LDA gives WMo2VSe8 (space group P-6m2) a magnetic moment of 0.04 μB per atom. LDA predicts that monoclinic Fe9CoPtPd (space group Pm) has a magnetic moment of 2.19 μB per atom. r²SCAN predicts that rhombohedral Cr2AlNbSe6 (space group R3) (+0.75% biaxial strain in the (0001) plane) has a magnetic moment of 0.40 μB per atom. PBEsol gives cubic Y2Mn2S7 (space group Fd-3m) (spins alternating (001) planes) a magnetic moment of 0.00 μB per atom. PBEsol gives Na4FeO3 (space group Cc) (+2% uniaxial strain along [001]) a magnetic moment of 0.50 μB per atom. RPBE gives NiAs-type MnSb (space group P63/mmc) (spins ferromagnetic) a magnetic moment of 1.67 μB per atom. Experimentally, MnSb (P63/mmc) has a saturation moment per atom of 1.75 μB. LDA gives cubic Cs2TlFeF6 (space group Fm-3m) a magnetic moment of 0.50 μB per atom. PBE+D3(BJ) gives VSnS4 (space group P3m1) (-2.25% biaxial strain in the (0001) plane) a magnetic moment of 0.17 μB per atom.